Simulation summary

Compound & Symmetry & Case & experimental value & Method & Remark & Result \\
\hline
B2 TiCo & Pm-3m & - & - & DFT-LDA & doubtful & spin polarization near the Fermi level -0.97 % \\
cubic C & Fd$\bar{3}$m, no. 227 & at 2 GPa & C (diamond, Fd-3m): hole mass 1.1 m_e (single crystal, effective mass from Hall data, natural p-type, Hall measurements) & r2SCAN meta-GGA & - & harmonic mean of the directional hole effective masses 0.320 m_0 \\
AlNbO4 & Pbcn & +2.4% biaxial strain in the (001) plane & unstrained AlNbO4 (C2/m): static permittivity 12 (ceramic, microwave frequency) & DFT (PBEsol) & - & static ε$_r$ 90.8 \\
Sr3VMn2O9 & R-3m & - & - & PBE+U & - & lattice parameter along the a axis 5.585 Å; c-axis lattice parameter 21.29 Å \\
SrScCuS3 & Cmcm & - & - & DFT-LDA & doubtful: it includes the strain energy of another functional's geometry & formation energy per atom -1.78 eV atom⁻¹ \\
zinc-blende ZnSe & F-43m & +1.2% biaxial strain in the (001) plane & unstrained ZnSe (zincblende, F-43m): hole mass 0.6 m_e (300 K) & r2SCAN meta-GGA & - & harmonic mean of the directional hole effective masses 0.304 m_0; energy relative to the unstrained structure 1.360 meV/atom; average in-plane stress (tensile positive) 0.954 GPa \\
tetragonal PbTiO3 & P4mm & +0.8% biaxial strain in the (001) plane & - & revTPSS & - & energy relative to the unstrained structure 1.168 meV/atom; average in-plane stress (tensile positive) 2.349 GPa \\
orthorhombic ZnCd$_3$Te$_2$Se$_2$ & Cmm2, no. 35 & -0.75% uniaxial strain along [010] & - & revPBE+D3 & - & theoretical E$_{gap}$ 0.82 eV \\